DFT results

formula & space group & system & theory & result \\
\hline
RuCo6 & R-3 & - & DFT (r2SCAN) & lattice constant a 6.691 Å; lattice constant c 6.197 Å; density 9.426 g/cm³; mean distance to the nearest neighbour 2.484 Å; shortest distance between two atoms 2.474 Å \\
La3RhNi2Sn3 & - & (10-10) film, about 13 Å thick (on the ordered crystal's own axes) & DFT (PBEsol) & lattice constant a 4.156 Å; lattice constant b 7.372 Å; mean distance to the nearest neighbour 2.771 Å; height between the outermost atoms 11.32 Å \\